1. Zn2Pb3S3Se2 (R-3m): r²SCAN directionally averaged hole effective mass (harmonic mean) 0.240 m_e
2. ordered Hf0.25Zr0.75C (I4/mmm): PET-OMAD-S (machine-learned potential) mean atomic volume 13 Å^3/atom
3. Sc3HfZr2P6 (C2/m): HSE06 mean atomic volume 18 Å^3/atom
4. LiLaPtSn (F-43m): PBEsol lowest zone-centre optic mode frequency (negative when imaginary) 87.02 cm-1, n_e − n_o 0.000
5. Ti3Zn2Ga (P4/mmm), (001)-plane biaxial strain: -1.5%: r2SCAN+SOC electronic DOS in a window of about ±0.2 eV centered on the Fermi energy 0.897 states/eV per atom, strain energy per atom 2.817 meV/atom, average of the two in-plane principal stresses (tension taken as positive) -2.099 GPa
6. Sc2InGaO6 (P-3m1): HSE06 E_f -2.6 eV atom⁻¹
7. AuLi2Zn (F-43m): PBEsol free-carrier plasma energy in the ab plane 7.499 eV, c-axis Drude plasma frequency 7.493 eV, basal-plane resistivity scaling figure of merit (ρ_0λ) 8.847 10⁻¹⁶ Ω m², out-of-plane (c-axis) ρλ product 8.855 10⁻¹⁶ Ω m²
8. ZrPtS3Te (P3m1): HSE06+D3(BJ) mean atomic volume 21 Å^3/atom
9. SnZrCl6 (R-3), +0.8% [0001] uniaxial strain: PBEsol (remark: without LO-TO splitting) highest-frequency Γ mode without LO–TO splitting 321 cm-1
10. AuGa4AlSb6 (P3m1): HSE06 calculated bandgap 0.0 eV
11. ordered Mg0.5Zn0.5O (Cmmm), (001)-plane biaxial strain: +0.5%: PBEsol mean atomic volume 12 Å^3/atom
12. MgIrAgIn (F-43m): MACE-MPA-0 (machine-learned potential) (remark: without LO-TO splitting) highest-frequency Γ mode without LO–TO splitting 227 cm-1